DFT results

Bi4Mg4Pd5 in #160 was studied in DFT (r2SCAN), where its palladium 4d density of states at the Fermi energy per eV per palladium atom equals 0.23, its bismuth 6s density of states at the Fermi energy per eV per bismuth atom equals 0.022 and its bismuth 6p density of states at the Fermi energy per eV per bismuth atom equals 0.62. Hf2Sc4Zr in #71 was studied in DFT (r2SCAN), where its scandium 3d density of states at the Fermi energy per eV per scandium atom equals 0.73, its hafnium 5d density of states at the Fermi energy per eV per hafnium atom equals 0.70 and its zirconium 4d density of states at the Fermi energy per eV per zirconium atom equals 0.56.